WC predicts that MnFe$_{3}$Pt$_{4}$ in I4/mmm, tetragonal (remark: not the ground state) has a density of electronic states g(E) within roughly 0.2 eV on either side of the Fermi level of 0.901 states/eV per atom, a near-E$_{F}$ spin polarization of -42.90 % and a largest single-site spin moment (m$_{max}$) of 3.587 Bohr magnetons. DFT-PBE gives Fe2CoNi in Cmmm a density of electronic states g(E) within roughly 0.2 eV on either side of the Fermi level of 0.911 states/eV per atom, an average Fermi velocity of 2.898 10⁵ m/s, a near-E$_{F}$ spin polarization of -60.66 % and a largest single-site spin moment (m$_{max}$) of 2.611 Bohr magnetons. DFT-PBEsol gives L10 CuNi in P4/mmm (+2% uniaxial strain along [100]) (remark: doubtful) a density of electronic states g(E) within roughly 0.2 eV on either side of the Fermi level of 1.176 states/eV per atom. optB88-vdW gives Fe$_{3}$CoPdNi in P4mm, tetragonal a density of electronic states g(E) within roughly 0.2 eV on either side of the Fermi level of 1.109 states/eV per atom, a near-E$_{F}$ spin polarization of -73.42 % and a largest single-site spin moment (m$_{max}$) of 2.936 Bohr magnetons.